At the r²SCAN+rVV10 level, the reaction Sb(CH3)3(g) → Sb(CH3)2* + CH3* (dissociative adsorption; Sb(CH3)2 goes to the Sb atom and CH3 to the In atom) at two bonded surface atoms (bare In and bare Sb) on bare InSb(110) (lateral cell area of 1.80 nm²) (remark: not checked against measurements) shows an adsorption energy before reaction (negative if bound) of -0.97 eV and a reaction energy (from the separated reactants to the product) of -0.86 eV.
At the r²SCAN+rVV10 level, the etch step (*Ge)SiBr3 + HBr(g) → *GeH + SiBr4(g) (HBr breaking the last Si-Ge back bond) on H-covered Ge(111) with one adatom bound to each topmost Ge (1.25 nm² slab model) (remark: not checked against measurements) shows an adsorption energy before reaction (negative if bound) of -0.23 eV and a reaction energy (from the separated reactants to the separated products) of -0.20 eV.
According to HSE06-D3(BJ)//r²SCAN+rVV10, the reaction In-O-H* + AlMe3 → In-O-AlMe2* + CH4 (next cycle's ligand exchange; following O-H* + InMe3 → O-InMe2* + CH4 and then O-InMe2* + H2O → O-InMe(OH)* + CH4 and then O-InMe(OH)* + H2O → O-In(OH)2* + CH4; the grafted In is bonded to one O and one OH of the surface) on α-cristobalite SiO$_2$(101) surface with 4.9 single silanol groups/nm² (lateral cell size 1.63 nm²) (remark: not checked against measurements; the starting surface has a lower form) has an adsorption energy before reaction (negative if bound) of -1.84 eV, a reaction energy (from the separated reactants to the separated products) of -2.15 eV, a reaction energy (from the separated reactants to the adsorbed products, before desorption) of -2.35 eV and a desorption energy of the gaseous product of 0.20 eV.
At the RPBE//r²SCAN+rVV10 level, the etch step (*Si)3Si(OH) + HBr(g) → (*Si)3SiBr + H2O(g) (HBr replacing OH) on fully OH-capped Si(111) (1:1 ratio of OH to top-layer Si) (1.15 nm² slab model) (remark: not checked against measurements; a proton is already shared or passed in the adsorbed state) shows an adsorption energy before reaction (negative if bound) of -0.06 eV.